Crystal & Space group & System & Method & Remark & Result \\
\hline
AuCoRh$_2$La$_6$ & R3, No. 146 & point defect Vac$_{La}^{0}$ (site 1 of 2), cell size N$_{atoms}$ = 30 & HSE06 & - & D(E) averaged from about 0.4 eV below to about 0.4 eV above E$_F$ 0.632 states/eV per atom \\
epsilon-Fe2N-type W$_2$C & - & point defect Mg$_{W}$, substitution level 1/18 & MS0 & - & D(E) averaged from about 0.4 eV below to about 0.4 eV above E$_F$ 0.465 states/eV per atom \\
Mn6FeCo & P4/mmm & - & PBEsol & doubtful & D(E) averaged from about 0.4 eV below to about 0.4 eV above E$_F$ 1.203 states/eV per atom; spin polarization near the Fermi level 9.10 %; largest local spin magnetic moment μ$_{spin}$ 1.633 μB \\
GaCu$_2$AuS$_4$ & I-42m, No. 121 & - & r2SCAN & - & D(E) averaged from about 0.4 eV below to about 0.4 eV above E$_F$ 0.577 states/eV per atom \\
Au$_3$Ni & P4/mmm, No. 123 & point defect C$_{i}^{0}$, cell size N$_{atoms}$ = 32 & r2SCAN & doubtful: the average over energy may be far from the value at the Fermi level itself, and can even change the other way & D(E) averaged from about 0.4 eV below to about 0.4 eV above E$_F$ 0.522 states/eV per atom \\
SnHgLa$_4$Ag$_2$ & Pmmm, No. 47 & - & HSE06 & - & D(E) averaged from about 0.4 eV below to about 0.4 eV above E$_F$ 0.750 states/eV per atom \\
SnGe$_4$Si & P1, No. 1 & point defect Pb$_{Sn}$ (next to 2 Ge and 2 Si), substitution level 1/4 & HSE06 & - & D(E) averaged from about 0.4 eV below to about 0.4 eV above E$_F$ 0.019 states/eV per atom \\
PtMgBa$_2$O$_6$ & Fm-3m, No. 225 & point defect Vac$_{O}^{0}$, cell size N$_{atoms}$ = 30 & r2SCAN & - & D(E) averaged from about 0.4 eV below to about 0.4 eV above E$_F$ 0.591 states/eV per atom \\